Calculated properties

With DFT-PBEsol, we obtain for AuBiSSe [R3m, No. 160] (P = 3 GPa) a CBM effective mass of 0.19 mₑ.
Calculations on Cs2YAgCl6 [Fm-3m] (-1% biaxial strain in the (001) plane) with DFT-PBEsol yield a CBM effective mass of 0.37 mₑ.
Calculations on ScInO3 [R3c, No. 161] (P = 9 GPa) with AM05 yield a CBM effective mass of 0.40 mₑ.
Calculations on Sn3Si3N8 [Pm, No. 6] (+2.4% equibiaxial strain in (010)) with DFT-PBEsol yield a CBM effective mass of 0.27 mₑ.
Calculations on K2TaNbO6 [P4mm, No. 99] (ε_biax = +2% in the (001) plane, all other strains zero) with revPBE yield a CBM effective mass of 0.44 mₑ.
Calculations on B4Sb2AsP [P-42m, No. 111] with DFT-PBE yield a CBM effective mass of 0.32 mₑ.
With DFT-r2SCAN, we obtain for Al6N5P [Cm] a CBM effective mass of 0.28 mₑ.
With LAK, we obtain for K2PbGeO4 [C2, No. 5] a CBM effective mass of 1.24 mₑ.